{"formula": "tin disulfide/bismuth oxyiodide bilayer", "xc": "r2SCAN+rVV10 with HSE06 band edges", "remark": "this method failed a lab check: barrier for holes", "valence band offset of the bottom layer with respect to the top layer [eV]": 0.579}
{"formula": "platinum disulfide/PtSSe bilayer", "xc": "r2SCAN+rVV10 with HSE06 band edges", "remark": "this method failed a lab check: barrier for holes", "valence band offset of the bottom layer with respect to the top layer [eV]": 0.799}
{"formula": "SiH/germanium monosulfide bilayer", "xc": "r2SCAN+rVV10 with HSE06 band edges", "remark": "this method failed a lab check: barrier for holes", "valence band offset of the bottom layer with respect to the top layer [eV]": 0.0696}
{"formula": "cadmium chloride/hafnium trisulfide bilayer", "xc": "r2SCAN+rVV10 with HSE06 band edges", "remark": "this method failed a lab check: barrier for holes", "valence band offset of the bottom layer with respect to the top layer [eV]": 2.38}
{"formula": "antimonene/zirconium diselenide bilayer", "xc": "r2SCAN+rVV10 with HSE06 band edges", "remark": "unreliable, as it has next to no gap; this method failed a lab check: barrier for holes", "valence band offset of the bottom layer with respect to the top layer [eV]": -0.841}
{"formula": "magnesium bromide/WTeSe bilayer", "xc": "r2SCAN+rVV10 with HSE06 band edges", "remark": "this method failed a lab check: barrier for holes", "valence band offset of the bottom layer with respect to the top layer [eV]": 2.67}
{"formula": "WTeS/germanium monosulfide bilayer", "xc": "r2SCAN+rVV10 with HSE06 band edges", "remark": "this method failed a lab check: barrier for holes", "valence band offset of the bottom layer with respect to the top layer [eV]": 0.498}
{"formula": "lanthanum oxyiodide/MoSTe bilayer", "xc": "r2SCAN+rVV10 with HSE06 band edges", "remark": "this method failed a lab check: barrier for holes", "valence band offset of the bottom layer with respect to the top layer [eV]": 2.25}
{"formula": "indium oxybromide/tin monosulfide bilayer", "xc": "r2SCAN+rVV10 with HSE06 band edges", "remark": "this method failed a lab check: barrier for holes", "valence band offset of the bottom layer with respect to the top layer [eV]": 2.79}
{"formula": "PtSeTe/WTeS bilayer", "xc": "r2SCAN+rVV10 with HSE06 band edges", "remark": "this method failed a lab check: barrier for holes", "valence band offset of the bottom layer with respect to the top layer [eV]": -1.08}
{"formula": "CdPSe3 on Bi2Te3", "xc": "r2SCAN+rVV10 with HSE06 band edges", "remark": "this method failed a lab check: barrier for holes", "valence band offset of the bottom layer with respect to the top layer [eV]": 0.622}
{"formula": "WSSe/ZrSSe bilayer", "xc": "r2SCAN+rVV10 with HSE06 band edges", "remark": "this method failed a lab check: barrier for holes", "valence band offset of the bottom layer with respect to the top layer [eV]": -1.05}
{"formula": "ScOBr on SiH", "xc": "r2SCAN+rVV10 with HSE06 band edges", "remark": "this method failed a lab check: barrier for holes", "valence band offset of the bottom layer with respect to the top layer [eV]": 2.57}
{"formula": "MoSeTe/tungsten ditelluride bilayer", "xc": "r2SCAN+rVV10 with HSE06 band edges", "remark": "this method failed a lab check: barrier for holes", "valence band offset of the bottom layer with respect to the top layer [eV]": 0.286}
{"formula": "PtSSe/W0.25Mo0.75S2 bilayer", "xc": "r2SCAN+rVV10 with HSE06 band edges", "remark": "this method failed a lab check: barrier for holes", "valence band offset of the bottom layer with respect to the top layer [eV]": -0.106}
{"formula": "GeI2 on ZrS3", "xc": "r2SCAN+rVV10 with HSE06 band edges", "remark": "this method failed a lab check: barrier for holes", "valence band offset of the bottom layer with respect to the top layer [eV]": -0.372}
{"formula": "cadmium chloride/MgPSe3 bilayer", "xc": "r2SCAN+rVV10 with HSE06 band edges", "remark": "this method failed a lab check: barrier for holes", "valence band offset of the bottom layer with respect to the top layer [eV]": 2.36}
{"formula": "In2Se3-oct/BiBrTe bilayer", "xc": "r2SCAN+rVV10 with HSE06 band edges", "remark": "this method failed a lab check: barrier for holes", "valence band offset of the bottom layer with respect to the top layer [eV]": 0.820}
{"formula": "MgPSe3/bismuth oxybromide bilayer", "xc": "r2SCAN+rVV10 with HSE06 band edges", "remark": "this method failed a lab check: barrier for holes", "valence band offset of the bottom layer with respect to the top layer [eV]": -1.36}
{"formula": "PbO on SnS2", "xc": "r2SCAN+rVV10 with HSE06 band edges", "remark": "unreliable, as it has next to no gap; this method failed a lab check: barrier for holes", "valence band offset of the bottom layer with respect to the top layer [eV]": -1.65}
{"formula": "ZrSSe/ZrSeS bilayer", "xc": "r2SCAN+rVV10 with HSE06 band edges", "remark": "this method failed a lab check: barrier for holes", "valence band offset of the bottom layer with respect to the top layer [eV]": 0.101}
{"formula": "SrFI/gallium selenide bilayer", "xc": "r2SCAN+rVV10 with HSE06 band edges", "remark": "this method failed a lab check: barrier for holes", "valence band offset of the bottom layer with respect to the top layer [eV]": 0.878}
{"formula": "LaOCl on PbFI", "xc": "r2SCAN+rVV10 with HSE06 band edges", "remark": "this method failed a lab check: barrier for holes", "valence band offset of the bottom layer with respect to the top layer [eV]": 1.07}
{"formula": "PtSe2 on Bi2Se3", "xc": "r2SCAN+rVV10 with HSE06 band edges", "remark": "this method failed a lab check: barrier for holes", "valence band offset of the bottom layer with respect to the top layer [eV]": -0.433}
{"formula": "molybdenum diselenide/In2Se3-tet bilayer", "xc": "r2SCAN+rVV10 with HSE06 band edges", "remark": "this method failed a lab check: barrier for holes", "valence band offset of the bottom layer with respect to the top layer [eV]": 0.124}
{"formula": "W0.25Mo0.75S2/platinum disulfide bilayer", "xc": "r2SCAN+rVV10 with HSE06 band edges", "remark": "this method failed a lab check: barrier for holes", "valence band offset of the bottom layer with respect to the top layer [eV]": -0.742}
{"formula": "MoSSe/W0.25Mo0.75Se2 bilayer", "xc": "r2SCAN+rVV10 with HSE06 band edges", "remark": "this method failed a lab check: barrier for holes", "valence band offset of the bottom layer with respect to the top layer [eV]": 0.0711}
{"formula": "tellurium dioxide/gallium germanium telluride bilayer", "xc": "r2SCAN+rVV10 with HSE06 band edges", "remark": "this method failed a lab check: barrier for holes", "valence band offset of the bottom layer with respect to the top layer [eV]": 1.33}
{"formula": "LaOCl on WTe2", "xc": "r2SCAN+rVV10 with HSE06 band edges", "remark": "this method failed a lab check: barrier for holes", "valence band offset of the bottom layer with respect to the top layer [eV]": 3.37}
{"formula": "mercuric iodide/MoSi2N4 bilayer", "xc": "r2SCAN+rVV10 with HSE06 band edges", "remark": "this method failed a lab check: barrier for holes", "valence band offset of the bottom layer with respect to the top layer [eV]": 0.494}
{"formula": "BiOCl on MgAl2S4", "xc": "r2SCAN+rVV10 with HSE06 band edges", "remark": "this method failed a lab check: barrier for holes", "valence band offset of the bottom layer with respect to the top layer [eV]": 2.28}
{"formula": "lanthanum oxychloride/gallium telluride bilayer", "xc": "r2SCAN+rVV10 with HSE06 band edges", "remark": "this method failed a lab check: barrier for holes", "valence band offset of the bottom layer with respect to the top layer [eV]": 2.45}